orthorhombic intermetallic Ti₅Tl₃ [#65]; r2SCAN meta-GGA; net magnetic moment μ 0.1 μB/atom
double perovskite strontium cobalt tungstate [#87]; HSE06 hybrid DFT (remark: not the ground state); net magnetic moment μ 0.3 μB/atom
Ir4Co [I4/m]; PBEsol+SOC; net magnetic moment μ 0.2 μB/atom
tetragonal terbium zirconium antimonide TbZrSb [#139]; HSE06 hybrid DFT; net magnetic moment μ 2.2 μB/atom
FeRhCu2 [I-4m2], (100) surface, 5.5 Å film; HSEsol; net magnetic moment μ 1.1 μB/atom
tetragonal intermetallic Hf₅Co₄Zn [#123], (110) slab, 8.9 Å thin film; r2SCAN meta-GGA; net magnetic moment μ 0.2 μB/atom
trigonal MnBaP₂Se₈ [#147], (10-10) slab, 10.5 Å thin film; r2SCAN+rVV10; net magnetic moment μ 0.2 μB/atom
intermetallic MnCoSn₄, slab model of the (100) surface, ~10 Å thick, outermost Sn replaced by Pb; DFT (PBEsol); net magnetic moment μ 0.6 μB/atom
copper molybdate-III; rVV10 (remark: not the ground state); net magnetic moment μ 0.2 μB/atom
Ti2Sn, (10-10) film, about 8 Å thick, with Si for the outermost Sn; DFT (PBEsol); net magnetic moment μ 0.1 μB/atom
intermetallic CoNi₂Al₂, slab model of the (001) surface, about 7 Å thick, orientation given in the ordered crystal's axes, with silver in place of the outermost nickel; DFT (PBEsol); net magnetic moment μ 0.1 μB/atom
tetragonal scandium cobalt nickel germanide ScCoNiGe₂ [#119], (100) slab, 3.8 Å thin film; r2SCAN meta-GGA (remark: doubtful); net magnetic moment μ 0.1 μB/atom
tetragonal intermetallic RhCo [#99], (110) slab, 7.4 Å thin film; DFT (PBEsol); net magnetic moment μ 1.1 μB/atom
monoclinic Pt₃VS₂Se₆ [#6], 2D sheet, 2-layer-thick film; r2SCAN+D3(BJ); net magnetic moment μ 0.1 μB/atom
monoclinic Fe₂P₂O₇ (ferrous pyrophosphate) [#12], (010) slab, 12.0 Å thin film; HLE16; net magnetic moment μ 0.7 μB/atom
tetragonal europium iron silicide EuFe₂Si₂ [#139]; r2SCAN meta-GGA; net magnetic moment μ 1.6 μB/atom
tetragonal intermetallic CoNiAl₂ [#123]; rVV10; net magnetic moment μ 0.1 μB/atom
orthorhombic thorium chromium sulfide ThCrS₃ [#62]; HISS (remark: not the ground state); net magnetic moment μ 0.8 μB/atom
tetragonal intermetallic DyAgCu₄ [#119]; DFT (PBEsol); net magnetic moment μ 0.8 μB/atom; vs experiment: DyAgCu4 (AuBe5 type, F-43m): saturation moment per atom = 1.47 μB (polycrystal, 4.2 K, extrapolated to infinite field, Faraday magnetization)
Mn5Ga6 [Immm], (001) surface, 11.8 Å film; r2SCAN+rVV10; net magnetic moment μ 1.6 μB/atom
rhombohedral CrB₂ (chromium diboride) [#166], (11-20) slab, 8.7 Å thin film; DFT (PBEsol); net magnetic moment μ 0.1 μB/atom
orthorhombic CrSbS₃ (chromium antimony trisulfide) [#62], (001) slab, 18.8 Å thin film; DFT-LDA; net magnetic moment μ 0.6 μB/atom
tetragonal intermetallic Sc₅Co₄Ga [#123], (110) slab, 8.8 Å thin film; HSE06 hybrid DFT; net magnetic moment μ 0.2 μB/atom
monoclinic CoSrTeO₅ [#15], (110) slab, 10.4 Å thin film; r2SCAN meta-GGA; net magnetic moment μ 0.4 μB/atom